First-principles data

With MACE-MPA-0 (machine-learned potential), we obtain for HgCuO in P21/m (remark: without LO-TO splitting) a highest Γ-point phonon frequency of 620 1/cm.
Calculations on RbMgCuTe$_{2}$ in I$\bar{4}$m2, no. 119 (ε_[110] = +2%, uniaxial) with OFR2 yield an electron band mass of 0.19 m_e.
Calculations on ScTi$_{3}$P$_{2}$ in I4mm, no. 107 with GGA-PBEsol (remark: without LO-TO splitting) yield a highest Γ-point phonon frequency of 387 1/cm.
With GGA-PBEsol, we obtain for Ga$_{2}$Al$_{2}$NSb$_{3}$ in C2, no. 5 a mean atomic volume of 22.9 A^3/atom.
Calculations on ordered ZnS$_{0.25}$Se$_{0.75}$ in Pc, no. 7 with LDA (remark: doubtful: it includes the strain energy of another functional's geometry) yield a heat of formation of -0.70 eV atom⁻¹.
With HSE, we obtain for Sr$_{3}$TiSnO$_{7}$ in I4mm, no. 107 a mean atomic volume of 13.5 A^3/atom.
Calculations on ordered Sc$_{0.375}$Ga$_{0.125}$Al$_{0.5}$N in Cm, no. 8 with r²SCAN+rVV10 yield an electron band mass of 0.35 m_e.
With PET-OMat-S (machine-learned potential), we obtain for chalcopyrite cadmium germanium diarsenide a mean atomic volume of 26.4 A^3/atom.